DFT results

We ran GGA-PBEsol on neutral V_Ir in rhombohedral GaIrSrZn (R3m) (calculated in a cell of 32 atoms) and found that its density of electronic states g(E) within roughly 0.4 eV on either side of the Fermi level is 0.489 states/eV per atom.
We ran HSE12s on the (010) facet of monoclinic CY (C2/m) (t_film = 7.0 Å) (remark: doubtful: it includes the strain energy of another functional's geometry) and found that its surface energy σ is 1.43 J/m².
When the (110) facet of cubic AsPdRu (F-43m) (t_film = 10.1 Å) is calculated with DFT-LDA (remark: doubtful: it includes the strain energy of another functional's geometry), the surface energy σ is 1.77 J/m².
When Fe_Al (site 3 of 8) in orthorhombic Al8MoTaTi2 (Pmm2) (substituted fraction x = 1/16) is calculated with GGA-PBEsol, the energy of substitution is 0.08 eV.
We ran r2SCAN meta-GGA on trigonal Fe2O6Sr (P-31m) (remark: not the ground state) and found that its formation enthalpy is -1.75 eV atom⁻¹.
When rhombohedral AsCdGaS (R3m) is calculated with GGA-PBEsol, the calculated band-gap energy is 0.51 eV.
When Ge_Al in rhombohedral Al2Bi2O7Sr (R32) (substituted fraction x = 1/8) is calculated with r2SCAN meta-GGA, the cell length a is 5.435 angstrom, the lattice constant c is 23.28 angstrom, the ⟨d⟩ from the doped site to its 4 NNs is 1.756 angstrom and the change in cell volume per atom is -0.297 %.
When a neutral vanadium antisite on the tantalum site in orthorhombic MnTaV (Imma) (calculated in a cell of 36 atoms) is calculated with LDA (VWN), the total spin magnetic moment of the cell is 0.000 μ_B and the largest single-site spin moment (m_max) is 0.000 μ_B.
We ran rev-vdW-DF2 on Ga4Ge4Te3S (Pm) and found that its density is 5.046 g/cc, its mean distance to the closest neighbouring atom is 2.497 angstrom, its cell length a is 6.953 angstrom, its cell length b is 4.035 angstrom, its lattice constant c is 11.77 angstrom and its β (conventional cell) is 101.1 deg.
We ran GGA-PBEsol on neutral V_Fe (next to 2 Co, 2 Fe, 6 Ni and 2 Pt) in orthorhombic CoFe3Ni3Pt (Fmmm) (calculated in a cell of 32 atoms) and found that its density of electronic states g(E) within roughly 0.4 eV on either side of the Fermi level is 0.968 states/eV per atom, its spin polarization around the Fermi energy is -41.30 %, its total spin magnetic moment of the cell is 45.06 μ_B and its largest single-site spin moment (m_max) is 2.794 μ_B.
We ran r²SCAN+D4 on BaSrTe2 (R3m) and found that its electron effective mass is 0.51 m_0.
When Fe substituting for Pt in Pt2B (P63/mmc) (1 in 16) is calculated with BLYP, the density of electronic states g(E) within roughly 0.4 eV on either side of the Fermi level is 0.528 states/eV per atom, the spin polarization around the Fermi energy is -12.17 %, the total spin magnetic moment of the cell is 2.91 μ_B and the largest single-site spin moment (m_max) is 2.662 μ_B.
When hexagonal In3Zn2 (P63/mmc) is calculated with mBEEF, the density of electronic states g(E) within roughly 0.4 eV on either side of the Fermi level is 0.355 states/eV per atom.
When trigonal F2O6P2Zr (P-3m1) is calculated with HSE06+D3, the cell length a is 5.443 angstrom, the lattice constant c is 6.012 angstrom, the density is 3.091 g/cc, the mean distance to the closest neighbouring atom is 1.560 angstrom and the mean interlayer d-spacing is 6.012 angstrom.
We ran TM on the (010) facet of orthorhombic BrCsI2 (Pnma) (t_film = 13.1 Å) and found that its calculated smallest direct gap is 2.226 eV.
We ran HISS on the (100) surface of B5As3Sb2 (C2) (7.8 Å film) (remark: doubtful: it includes the strain energy of another functional's geometry) and found that its surface energy σ is 1.93 J/m².